Simulation summary

formula, space group, system, theory, remark, surface energy [J/m²]
orthorhombic ScGaS3, "Pnma, No. 62", (0 0 1) slab, r²SCAN+rVV10, -, 0.4
rhombohedral CsPaP2, "R-3m, No. 166", (10-14) slab, r²SCAN+rVV10, -, 0.6
Ge2NbOF7, P21, (10-1) surface, r²SCAN+rVV10, -, 0.1
VZn, Cmme, (001) surface, r²SCAN, -, 1.3
hexagonal TiNiSi, "P-62m, No. 189", (20-21) slab, r²SCAN, -, 2.3
C3F4, Pbcn, (100) surface, r²SCAN+rVV10, -, 0.1
Hf3Re2N, P4132, (100) surface, r²SCAN, -, 2.5
tetragonal LaPd3Si, "P4mm, No. 99", (0 0 1) slab, r²SCAN, -, 1.2
trigonal Cd4(BH4)I7, "P3m1, No. 156", (01-11) slab, r²SCAN+rVV10, -, 0.2
orthorhombic AcSnGe, "Cmcm, No. 63", "(1 1 1) slab, alternate slab termination", LDA, -, 0.8
trigonal GaSCl, "P3c1, No. 158", (11-20) slab, r²SCAN+D4, perhaps lowered by a distortion, 0.6
ScTaFe4, P-6m2, (20-21) surface, r²SCAN, -, 2.5